Calculated properties

When the (100) face of BaIn₄Bi₂ (space group P4₂/mnm, tetragonal) (9.1 Å thin film) is calculated with PBEsol (remark: doubtful), the density of electronic states g(E) within roughly 0.2 eV on either side of the Fermi level is 0.413 states/eV per atom.
When a neutral Rh-on-Ca antisite in Ca2Rh6B (space group Fm-3m) (36-atom cell, from the pure elements) is calculated with PET-OMAD-S (machine-learned potential), the E_form is 1.4 eV.
We ran HISS on the (010) face of La₃Ni₂Ge₂ (space group Immm, orthorhombic) (8.6 Å thin film) and found that its WF is 2.7 eV.
When a (111) film of NbW (about 7 Å thick, with V for the outermost Nb) is calculated with PBEsol, the WF is 4.0 eV.
When MnSe (space group P63mc) is calculated with PBEsol (remark: not the ground state), the largest on-site spin moment is 4.239 μB.
When the (001) face of Y₂HfO₅ (space group Cmcm, orthorhombic) (10.8 Å thin film) is calculated with PBEsol, the surface energy per unit area is 1.4 J m-2.
We ran BEEF-vdW on Y₄Rh₂Au (space group R3̄m, rhombohedral) (remark: doubtful: it includes the strain energy of another functional's geometry) and found that its E_f is -0.7 eV atom⁻¹.
When a neutral Ti vacancy (site 3 of 4) in Ti8Ru3Pd (space group P4/mmm) (48-atom cell) is calculated with r2SCAN, the average outward relaxation of the first-neighbor shell around the defect is -0.010 angstrom and the largest displacement of a host atom is 0.112 angstrom.
When Na₂LaSbTe₄ (space group P2/m, monoclinic) is calculated with r2SCAN, the θD^el is 188.6 K.
When A15 W₃Si is calculated with HSE12s, the density of electronic states g(E) within roughly 0.4 eV on either side of the Fermi level is 0.357 states/eV per atom.
When Li₄Be₂SnGe (space group P4̄m2, tetragonal) is calculated with WC (remark: doubtful: it includes the strain energy of another functional's geometry), the ΔH_mix relative to Li₂BeSn (F4̄3m) and Li₂BeGe (F4̄3m) is 11.33 meV atom⁻¹.
When the (100) surface of La3Ni7Cu2 (space group C2/m) (8.2 Å film) is calculated with HSE06 (remark: doubtful: it includes the strain energy of another functional's geometry), the surface energy per unit area is 1.3 J m-2.
When W substituting for Ti in Ti4Cu3O12 (space group Im-3) (1 in 8) is calculated with r2SCAN+SOC, the density of electronic states g(E) within roughly 0.4 eV on either side of the Fermi level is 0.344 states/eV per atom.
When RbNa2ReO4 (space group I-4) is calculated with PBEsol, the E_f is -1.6 eV atom⁻¹.
When TaNbSnO₆ (space group Cm, monoclinic) is calculated with HSE06 (remark: doubtful: two programs disagree under PBEsol), the mean NN distance is 1.903 angstrom.
When NaSe (space group P63/mmc) is calculated with HSE06, the mean atomic volume is 26 Å³/atom.
When La₄YSn₃ (space group I4/mcm, tetragonal) is calculated with r2SCAN, the density of electronic states g(E) within roughly 0.4 eV on either side of the Fermi level is 1.001 states/eV per atom.
When the (001) face of V₇W₂Mo₂ (space group C2/m, monoclinic) (5.7 Å thin film) is calculated with r2SCAN, the WF is 3.9 eV.
When neutral yttrium on the zinc site (Y_Zn) in YIrZn₄ (space group F4̄3m, cubic) (pure-element reservoirs, 24-atom supercell) is calculated with TM (remark: doubtful: it includes the strain energy of another functional's geometry), the E_form is 3.4 eV.
When neutral interstitial palladium (Pdᵢ) in Ca₂ZrPd₉ (space group P4/mmm, tetragonal) (pure-element reservoirs, 24-atom supercell) is calculated with PBEsol, the E_form is 2.3 eV.
When a phosphorus substitutional on vanadium (P_V) (site 1 of 3) in pentavanadium octasulfide (space group C2/m, monoclinic) (doped with 5% phosphorus) is calculated with HSE12s, the cell spin magnetic moment is 34 μB and the largest on-site spin moment is 1.943 μB.
When Li₂InGaS₄ (space group I4̄, tetragonal) is calculated with PBEsol, the ε(0) is 8.
We ran HSE06 on ZnCo3Te4O12 (space group P-1) (remark: not the ground state) and found that its net magnetic moment μ is 0.5 μB/atom.
We ran HSE06+D3 on ordered InSe₀.₇₅S₀.₂₅ (space group Pm, monoclinic) and found that its average interlayer distance d is 8.515 angstrom.
We ran PBEsol on the (100) face of TmFe₂Si₂ (space group I4/mmm, tetragonal) (3.9 Å thin film) and found that its WF is 4.2 eV.
We ran HSE06 on the (110) face of CoPt₂ (space group I4/mmm, tetragonal) (7.6 Å thin film) and found that its calculated bandgap is 0.0 eV.
We ran optB88-vdW on a cadmium substitutional on tantalum (Cd_Ta) (site 2 of 2) in 6R-tantalum disulphide (sublattice concentration 1/8) and found that its density of electronic states g(E) within roughly 0.4 eV on either side of the Fermi level is 0.457 states/eV per atom.
We ran r2SCAN on a silver substitutional on magnesium (Ag_Mg) in MgRhZn (space group I4mm, tetragonal) (sublattice concentration 1/9) (remark: doubtful) and found that its energy of substitution is 0.7 eV.
We ran PBEsol on a phosphorus substitutional on sulfur (P_S) in CdZnSSe (space group P4̄m2, tetragonal) (sublattice concentration 1/8) and found that its energy of substitution is 2.2 eV.
We ran optPBE-vdW on a 2D sheet of NiC₄N₂H₈O₄ (space group C2/m, monoclinic) (2L) and found that its effective mass of electrons is 1.41 m₀.
When the (100) face of RhSbO₄ (space group I4₁md, tetragonal) (9.8 Å thin film) is calculated with HSE06 (remark: doubtful), the conduction band minimum below the vacuum level is 6.3 eV.
We ran r2SCAN+SOC on the (0001) surface of TaRh3 (space group R-3m) (11.0 Å film) and found that its density of electronic states g(E) within roughly 0.2 eV on either side of the Fermi level is 0.930 states/eV per atom.